Calculated properties

TiRhCoAl [P4mm] was studied in PET-OMat-S (machine-learned potential) (remark: without LO-TO splitting), where its highest optical phonon frequency at Γ equals 368 cm-1.
indium oxyfluoride (InOF) [No. 166] was studied in DFT-PBEsol, where its K0 equals 161 GPa.